With optB88-vdW//rev-vdW-DF2, we obtain for a layer of C6H6 adsorbed on the silicon/titanium-terminated (131) face of TiSi2 in the C54 structure (indexed with a < b < c) (slab area 1.11 × 10⁻¹⁴ cm² per cell) (remark: not checked against measurements) an E_ads per adsorbate at 0.9 nm⁻² (average, negative = bound) of -1.42 eV, an E_ads per adsorbate at 1.8 nm⁻² (average, negative = bound) of -1.16 eV and an E_ads per adsorbate at 2.7 nm⁻² (average, negative = bound) of -1.04 eV.
With B2GP-PLYP-D3(BJ)//ωB97X-D3(BJ), we obtain for the gas-phase dissociation nPrSH → nPr + SH (parent molecule: 1-propanethiol) (remark: not checked against measurements) a bond dissociation energy at 0 K of 3.04 eV.
Calculations on the reaction Pd(CO)2* + 2 Cl* → Pd vacancy + PdCl2(CO)2(g) at a top Pd atom (originally bonded to 4 Cl) on α-PdCl2(110) (1.55 nm² cell) with HSE06-D3(BJ)//r2SCAN+rVV10 (remark: not checked against measurements; a state may be metastable) yield an energy change on desorption of the etch product of 3.04 eV.
With r2SCAN+rVV10, we obtain for HF-adsorbed fluorinated m-ZrO2(-111) (rearranged, with surface F, 4.5 HF/nm²) (periodic surface cell, 1.33 nm² in area) (remark: a rebuilt layer, which a real surface needn't reach) a broken backbonds per supercell of 29.
Calculations on WSi2 (I4/mmm) (C11b structure, in shear on (001) along [110], other stresses relaxed) with r2SCAN yield a ΔV/V0 at shear strain γ = 21% of 3.2 %, a ΔV/V0 at shear strain γ = 24.5% of 4.4 %, a ΔV/V0 at shear strain γ = 28% of 5.7 % and a ΔV/V0 at shear strain γ = 29.8% of 6.3 %.
Calculations on a two-atom system of uncharged N and Sb in free space (b = 0 trajectory on the lowest electronic state found, as a function of relative translational energy) with scalar-relativistic r2SCAN (remark: not checked against measurements) yield a r_min(E = 1000 eV) of 0.4525 angstrom and a r_min(E = 3000 eV) of 0.2889 angstrom.
Calculations on the reaction SiMe3(NMe2) → SiC5H15N(H)* (in which the surface's O-H bond parts, with what it took from the surface in brackets; SiMe3(NMe2) = (dimethylamino)trimethylsilane) on a-TiO2 with a surface OH coverage of 4.1 per nm² (1.46 nm² of surface per supercell) with optB88-vdW//r2SCAN+rVV10 (remark: not checked against measurements; one patch of a glass that a learned potential made) yield an energy of the adsorbed products relative to the separated reactants of -1.80 eV.
With transition-state theory on ωB97M-V//r2SCAN+rVV10, we obtain for the reaction N-H* + Hf(OtBu)4 → N-Hf(OtBu)3* + tBuOH (Hf(OtBu)4 = tetrakis(tert-butoxo)hafnium) at a full inhibitor layer of butanal (bound by butanal → C4H8O*; 0.9 per nm²) on amorphous Si3N4 surface with 4.3 NH2 nm⁻² and 4.3 NH nm⁻² (in-plane cell area 1.16 nm², pressure of the gas 10 Pa) (remark: not checked against measurements; an unconfirmed saddle; crowded by its periodic images; its edge-sharing tetrahedra may be unusually reactive; one patch of a glass that a learned potential made; the slab has a lower form; with estimated vibrations) an Arrhenius activation energy referenced to the adsorbed state at 250 °C of 0.53 eV and a log k (base 10, k in s⁻¹) for the surface reaction from the adsorbed state at 250 °C of 4.8.